SnN$_2$H$_2$ in I-42d, #122
functional: the Bethe-Salpeter equation (on r2SCAN's bands)
E$_b$^BSE (lowest singlet exciton): 0.339 eV
E(first bright exciton) − E(S$_1$): 0.000 meV
total oscillator strength per unit volume of the lowest-energy bright exciton: 0.64 per nm³
E(S$_1$) − E(T$_1$): 62.8 meV